r2SCAN meta-GGA gives the trigonal Cs3RbK2Sb2(11-20) surface (P3m1, no. 156) (12.3 Å thick film) an electron affinity of 1.9 eV.
DFT-LDA predicts that the orthorhombic Pb5S3SeTe(100) surface (Imm2, no. 44) (8.5 Å thick film) has an electron affinity of 3.9 eV.
HSE06 hybrid DFT gives a slab cut parallel to the (100) plane of CdCoOS (film thickness ~11 Å, plane indexed on the ordered lattice, Ca replacing the outermost Cd atoms) (remark: doubtful) an electron affinity of 3.7 eV.
HSEsol gives the (001) surface of Ge5Si (C2/m) (10.2 Å film, hydrogen-capped) an electron affinity of 3.2 eV.
r2SCAN meta-GGA predicts that the (101) surface of BeCu2I4 (I-42m) (21.0 Å film) has an electron affinity of 2.5 eV.
SOGGA predicts that the (010) surface of MgInBr3 (Pnma) (5.9 Å film) has an electron affinity of 2.9 eV.
N12 gives the (100) surface of Mg2CdZn2S5 (I-4m2) (3.9 Å film) an electron affinity of 3.1 eV.
TM predicts that the tetragonal CrBr2(001) surface (P42/mnm, no. 136) (9.4 Å thick film) has an electron affinity of 4.8 eV.